InGa3TiSb5 (R3m) by HISS (remark: doubtful: the run may have ended in a false, metastable or unconverged electronic or spin state) => calculated E_gap 0.0 eV
ScInAlN3 (P3m1), +2% biaxial strain in the (0001) plane by RS-DDH => calculated E_gap 2.7 eV
hcp zinc metal, started as Cmcm by HISS => calculated E_gap 0.0 eV [measured: band gap 0 eV (a metal, no gap)]
Sn7GeAs8Se8 (P2), at 3 GPa by HSE06+D3(BJ) => calculated E_gap 1.6 eV
CuLi (Pm-3m), on the lattice of PdLi by MS2 => calculated E_gap 0.0 eV
wurtz-stannite Cu2CdSiSe4, +1% uniaxial strain along [010] by M08-SO => calculated E_gap 3.7 eV
Mg6Hf2ZrIn3 (C2/m) by HSE => calculated E_gap 0.0 eV
K2PtSe2 (Cmc21) by PBE0-1/3+SOC => calculated E_gap 3.4 eV